DFT results

- non-crystalline In–Ga–Zn oxide with [In]:[Ga]:[Zn] = 2:1:3, In atom (neighbours O at 2.10, 2.14, 2.15 and 2.20 Å; H at 1.84 Å; nearest metal Zn at 3.00 Å; 1.84 Å from the defect) at interstitial H (charge -1; as H on metal; nearest metals In at 1.8 Å, Ga at 1.9 Å, Zn at 2.5 Å, Zn at 3.2 Å and In at 3.3 Å): LAK ΔSCF on r2SCAN geometries (remark: not checked against measurements; a learned potential made the glass; usually not the lowest form at this charge; includes a lasting rearrangement of the glass; without the cell's charged background, about 0.2 eV higher per unit of positive charge) In 3d core-level shift (CLS) from the mean In binding energy in the pristine film 0.00 eV
- tetragonal SrTiO3 (I4/mcm), Mn on Ti's site, charge -2, spin 5/2, about Ci symmetry: hybrid DFT (HSE06) (remark: some of the distortion may be the host's own) net unpaired spin on all manganese atoms combined 4.50 electrons, net unpaired spin on all oxygen atoms combined 0.28 electrons, net unpaired spin on all strontium atoms combined 0.00 electrons, net unpaired spin on all titanium atoms combined 0.22 electrons
- cobalt at the Σ7 (321)[-111] symmetric tilt grain boundary in fcc iridium, substituting on the most compressed Ir site, one solute atom per 0.83 nm²: DFT (r2SCAN) (remark: this method missed its lab check) solute segregation energy, referenced to a substitutional site in bulk Ir (negative values favour segregation) 0.03 eV
- (101) surface of α-cristobalite SiO2 with a single-silanol density of 4.9 nm⁻², O atom (in C3H11AlNO3; bonded to 2 O) of the adsorbed product of the step O-AlH2(NMe3)* + O3 → O-AlH(NMe3)(OOOH)* (earlier: AlH3(NMe3) binds at O-H and loses H as H2), coverage 0.61 per nm²: r2SCAN ΔSCF on r2SCAN+rVV10 geometries (remark: not checked against measurements; the product may have lower forms) initial-state part of the O 1s shift (relative to O bonded to 2 O in gaseous O3) -3.83 eV
- Rh(100) with subsurface interstitial B, 1.7 B atoms/nm², most stable site 2.15 to 4.3 Å deep: RPBE on rescaled rev-vdW-DF2 geometries (remark: the same calculation in rev-vdW-DF2 missed its lab check on pure metals) absorption energy of B relative to BH3(g) − 3/2 H2(g) (negative = exothermic) -1.17 eV, energy difference ΔE with respect to B at the surface adsorption site 0.93 eV
- NbBr5 adsorbed on Si-terminated NbSi2(10-12) precovered with 7.8 Cl per nm², 1.53 nm² cell: RPBE//rev-vdW-DF2 (remark: the same calculation in rev-vdW-DF2 missed its lab check on clean surfaces; the surface itself rearranges; an adsorbed state may be short-lived; the layer has a lower arrangement that the search missed) adsorption energy (negative values indicate binding) 0.32 eV
- ordered Hf0.5Zr0.5O2 (Pc, monoclinic), defect pair of H at an interstitial site and a substitutional Ti impurity at the Hf site (H_i–Ti_Hf), polar orthorhombic phase, Hf and Zr in alternate (001) planes, charge -3, spin 1, about C1 symmetry, nucleus: Ti with 7 O at 2.18 to 2.42 Å, part of the defect and with the most spin: DD-PBE0 on HSE06 geometries (remark: transition-metal guests' couplings missed their lab check; much of the isotropic part may be the PAW potential's error; the orbital term is left out, and may be large) ⁴⁷Ti Fermi contact term a_iso 39.6 MHz
- porous OSG low-k dielectric (SiCOH) with Si:CH3 = 3:2 (represented by Si27C18O45H54), reaction Si-O + H2S → Si-SH + H-O of one molecule with one Si-O bond, at one 1.61 Å bond picked as typical, with the attacked Si bonded to 4 O, and the leaving O to 2 Si at an angle of 149° to the bond: r2SCAN+rVV10 (remark: the glass is a bond-switching model; rough, as the saddle's unstable mode wasn't resolved) zero-point energy correction to the transition-state energy relative to the free gas and the empty glass 0.03 eV
- bare, unpassivated (10-10) AlN, C atom (bonded to H and 2 C; one of 3 alike) of adsorbed RuCp2 (with a ligand detached from its metal), coverage 1.08 per nm²: r2SCAN on r2SCAN+rVV10 geometries (remark: partly dissociated, with a bond stretched by over 18%) Bader effective charge of carbon in the ground state -0.15 e, Bader charge on core-ionised C, counting the hole's positive charge -1.22 e, Bader electron gain ΔN of the adsorbate in response to core ionization (overestimates the transferred charge) 0.23, highest minus lowest initial-state C 1s core-level shift (CLS) among like atoms 0.09 eV
- non-crystalline In–Ga–Zn oxide with [In]:[Ga]:[Zn] = 1:3:6, O atom (neighbours Ga at 1.85 Å (which has 5 O), Zn at 1.93 Å (4 O), Ga at 1.96 Å (5 O)), defect-free, quenched sample 5, 1 eV broadening, energy scale calibrated to ZnO's measured peak: r2SCAN with a full core hole (remark: such values missed their lab check; a learned potential made the glass) O K-edge absorption onset at a cross section of 0.25 Mb 531.97 eV, centre of gravity of the oxygen K-edge X-ray absorption spectrum over 528–548 eV 539.07 eV, O K-edge XAS peak position (1st of 4 peaks) 533.5 eV, energy of the 2nd of 4 maxima in the oxygen K-edge X-ray absorption spectrum 535.0 eV, position of the 3rd of 4 oxygen K-edge X-ray absorption peaks 542.1 eV, O K-edge XANES peak energy (peak 4 of 4) 547.3 eV
- gas-phase ligand exchange Cu(dmap)2 + SiH2I2 → Cu(dmap)I + SiH2IOCH(CH2N(CH3)2)(CH3), dmap: 1-dimethylamino-2-propoxide: ωB97M-V//ωB97X-D3(BJ) (remark: not checked against measurements) heat of reaction ΔH at 298 K -71.6 kJ/mol, ΔG of reaction at 100 °C and 1 bar -80.3 kJ/mol, ΔG of reaction at 200 °C and 1 bar -82.5 kJ/mol, ΔG of reaction at 300 °C and 1 bar -84.6 kJ/mol, ΔG of reaction at 400 °C and 1 bar -86.7 kJ/mol
- single Al adatom on 4H-SiC(0001), with one H on each top Si atom: transition-state theory on r2SCAN+rVV10 (remark: this method missed its lab check on barriers; may depend on the cell and k-mesh; the prefactor is assumed, and may be tenfold off; only a scale, as the barrier is under 3 kT) rate constant k_hop(25 °C) per path, easiest direction 2.5e+12 s⁻¹, rate constant k_hop(100 °C) per path, easiest direction 3.8e+12 s⁻¹, rate constant k_hop(250 °C) per path, easiest direction 6.5e+12 s⁻¹, rate constant k_hop(400 °C) per path, easiest direction 9.4e+12 s⁻¹
- indium gallium zinc oxide (InGaZnO4) (P2/m, monoclinic), defect pair of an In monovacancy and a substitutional Si impurity at the Ga site (V_In–Si_Ga), with its cations ordered, on the In site with 6 O neighbours at a mean 2.19 Å, net spin 1 μB at charge -1 and 0 μB at charge -2: HSE06 + one-dimensional multiphonon theory (remark: such values missed their lab check badly, and real capture can be far faster) electron trapping cross-section at 300 K, direct multiphonon mechanism, trap charge -1 before capture 3.7e-18 cm², electron trapping cross-section at 150 K, direct multiphonon mechanism, trap charge -1 before capture 7e-19 cm², electron trapping cross-section at 450 K, direct multiphonon mechanism, trap charge -1 before capture 8.1e-18 cm², nonradiative electron capture coefficient at 300 K, direct multiphonon emission, for a center initially in charge state -1 8.7e-11 cm³/s, Eσ for electron capture near 300 K, initial charge state q = -1 0.06 eV
- Si (Fd-3m), Mo on Si's site at the 90° Shockley partial, Burgers vector 1/6⟨112⟩, line along ⟨110⟩, glide plane (111), core structure: glide set, with the single-period reconstruction, one defect per 15.4 Å of line: HSE06 on r2SCAN geometries (remark: the same calculation in r2SCAN missed its lab check) binding energy to the dislocation (positive = attractive) at a Fermi level 0.1 eV above the VBM 1.05 eV, binding energy to the dislocation (positive = attractive) at a Fermi level 0.98 eV above the VBM 1.49 eV
- amorphous Ga-Zn oxide (Ga:Zn = 1:2), Ga atom (bonded to 4 O; 2.51 Å from the defect) at interstitial H (charge -1; as a hydroxyl; nearest metals Ga at 2.3 Å, Ga at 2.5 Å, Ga at 2.5 Å, Zn at 3.0 Å and Zn at 3.5 Å): DFT (r2SCAN) (remark: such values missed their lab check; a learned potential made the glass; metals trap two of the electrons, and in HSE06 such forms are almost never as stable as charge +1) ⁷¹Ga C_Q 11.3 MHz, quadrupolar asymmetry parameter ηQ 0.56
- free-standing (001) slab of polar orthorhombic (Pca21) ZrO2 with 6 cation layers, polar axis c, 1×2 cell, with 2 × (OH⁻ added on the positive face and H⁺ added on the negative face), doped with 1 La for Zr and 1 interstitial H per 53 Å² cell, dopants in the outermost cation layer at the polarization's negative face: r2SCAN+rVV10 (remark: not checked against measurements; sensitive to the arrangement of H; the k-mesh can miss a band edge) ionization potential of the positively poled surface 6.73 eV, IP (P⁻ surface) 5.44 eV, EA of the positively polarized surface 2.64 eV, EA of the negatively polarized surface 1.35 eV, theoretical band gap (counting any surface states) 4.1 eV
- alpha-Al2O3 (R-3c), F on O's site next to Zr on Al's site, charge +1, spin 1/2, about C1 symmetry, nucleus: Zr with 5 O at 1.99 to 2.16 Å and 1 F at 2.12 Å, part of the defect and with the most spin: hybrid DFT (HSE06) (remark: hardly checked against measurements for such a metal; much of the isotropic part may be the PAW potential's error; the isotropic part is numerically unsure by about 3 MHz; the orbital term is left out, and may be large; the isotropic part lacks core polarization) ⁹¹Zr hyperfine interaction tensor eigenvalue closest to zero 104 MHz, intermediate-magnitude principal value of the ⁹¹Zr hyperfine tensor 115 MHz, ⁹¹Zr principal hyperfine coupling constant of largest magnitude 186 MHz
- 2H-phase WSe2 (P63/mmc) with 12.5% substitution of Re for W (dopant density 2.0×10²¹ cm⁻³), bulk layered crystal, periodic array of neutral dopants, at the undoped r2SCAN+rVV10 lattice, site symmetry mm2, no spin-orbit coupling: r2SCAN on r2SCAN+rVV10 geometries (remark: not checked against measurements; another form is close in energy, and other methods may prefer it; its carriers are neither clearly free nor bound) valence-band shift ΔEv relative to the undoped crystal, aligned at the host cores -0.113 eV, unfolded weight at the valence band edge Ev 95 %, Re character of the VBM 7.4 %
- BF3 adsorbed on the clean In0.5Ga0.5As(110) surface, coverage 0.69 per nm², intact: r2SCAN+rVV10 (remark: the alloy is an ordered stand-in) surface deformation energy 0.21 eV, molecular deformation energy on adsorption 1.24 eV, E_int between the deformed adsorbate and surface -2.09 eV, nonlocal correlation contribution to the adsorption energy (dispersion) -0.19 eV, zero-point vibrational energy difference upon adsorption -0.01 eV, harmonic wavenumber of the highest-frequency adsorbate mode 1240 1/cm
- zinc monosulfide (ZnS) (P63mc, hexagonal), wurtzite structure, in tension along [10-10], other stresses relaxed: DFT (r2SCAN) shortest Zn–S bond length at peak stress among bonds present in the unstrained crystal 2.33 Å, largest separation of initially neighbouring zinc and sulfur atoms at the highest stress reached 2.57 Å
- aqueous-phase complex formation step [Au(H2O)2]⁺ + Br⁻ ⇄ [AuBr(H2O)] + H2O: PBE0-D3(BJ)/SMD//B3LYP-D4 with no outer waters (remark: the same calculation in ωB97M-V/SMD missed its lab check; the method's mean absolute error on like measurements is 10.0 log units) log10 K_assoc at T = 25 °C 20.0
- amorphous oxide of In and Ga in the atomic ratio 1:1, O atom (neighbours Ga at 1.87 Å (which has 4 O), Ga at 1.99 Å (5 O), In at 2.06 Å (4 O); 3.91 Å from the defect) at an O vacancy (charge 0; the missing O was bonded to 3 Ga; nearest metals Ga at 1.4 Å, Ga at 1.9 Å, Ga at 2.3 Å, In at 3.4 Å and Ga at 3.7 Å): r2SCAN ΔSCF (remark: not checked against measurements; a learned potential made the glass) O 1s core-level shift (CLS) from the mean O binding energy in the pristine film -0.26 eV
- a free-standing (001) film of 6 cation layers cut from antipolar orthorhombic (Pbca) Hf0.5Zr0.5O2, indexed on a 10.0 × 5.2 × 5.1 Å cell, Hf and Zr in alternate planes, bare, doped with 2 Y for Hf and 1 O vacancy per 53 Å² cell, dopants in the outermost cation layer: r2SCAN on r2SCAN+rVV10 geometries (remark: not checked against measurements; includes a lasting rearrangement of the host) E_sol vs. Y2O3 (bixbyite, consumed) and HfO2 (monoclinic, released) -0.336 eV per Y, Δ(E_vac,near − E_vac,far) on doping (faces near to and far from the dopants) -0.11 eV
- Ge(100)-(2×1), with one H on each dimer atom, reaction Ge-H* + BCl3 → Ge-Cl* + BHCl2 (ligand's swap with surface hydrogen), 1.28 nm² cell: HSE06-D3(BJ)//r2SCAN+rVV10 (remark: not checked against measurements) Ea (relative to the adsorbed state) 0.44 eV, apparent barrier referenced to separated reactants 0.01 eV, reverse reaction barrier relative to the adsorbed product state 0.52 eV, max(Ej − Ei) over all states i and later states j of the reaction path, including the desorbed state 0.44 eV